Calculated properties

Within HSE06+D3, Sn2Te3 in R-3m is found to have a net magnetic moment μ of 0.00 μ_B/atom.
Mo<sub>2</sub>MgO<sub>5</sub> in Cmcm was studied in r2SCAN+U, where its net magnetic moment μ equals 0.00 μ_B/atom.
BaZr2O5 in Pnma was studied in r2SCANh, where its net magnetic moment μ equals 0.00 μ_B/atom.
ZnIn2SnSb4 in I-42m was studied in HSE06+D3, where its net magnetic moment μ equals 0.00 μ_B/atom.
ordered CuIn<sub>0.5</sub>Ga<sub>0.5</sub>Se<sub>0.5</sub>S<sub>1.5</sub> in P1 was studied in r²SCAN, where its net magnetic moment μ equals 0.00 μ_B/atom.
Cr<sub>3</sub>AlMg<sub>2</sub>S<sub>8</sub> in R-3m was studied in r²SCAN, where its net magnetic moment μ equals 0.00 μ_B/atom.
SnBi<sub>2</sub>Te<sub>4</sub> in R-3m was studied in HSE06+D3, where its net magnetic moment μ equals 0.00 μ_B/atom.
Ga<sub>7</sub>Ca<sub>2</sub>Ge in P-4m2 was studied in r²SCAN, where its net magnetic moment μ equals 0.00 μ_B/atom.
Within r²SCAN, Pm<sub>2</sub>SiO<sub>4</sub>Se in Pbcm (remark: 4f moments left out) is found to have a net magnetic moment μ of 0.00 μ_B/atom.
InNb<sub>2</sub>B in P6<sub>3</sub>/mmc was studied in r²SCAN, where its net magnetic moment μ equals 0.00 μ_B/atom.
Within r²SCAN, AlSr<sub>3</sub>O in Pm-3m is found to have a net magnetic moment μ of 0.00 μ_B/atom.
Within HSE, YTiNbO6 in P21/c is found to have a net magnetic moment μ of 0.00 μ_B/atom.
Within r²SCAN, PdPrGeSi in Cmcm (remark: 4f moments left out) is found to have a net magnetic moment μ of 0.00 μ_B/atom.
Within r2SCAN+rVV10, In<sub>5</sub>NaS<sub>8</sub> in F-43m is found to have a net magnetic moment μ of 0.00 μ_B/atom.
GaMnCuSe<sub>3</sub> in Cm was studied in r²SCAN, where its net magnetic moment μ equals 0.00 μ_B/atom.
GaZn<sub>3</sub>CuS<sub>5</sub> in P1 was studied in r²SCAN, where its net magnetic moment μ equals 0.00 μ_B/atom.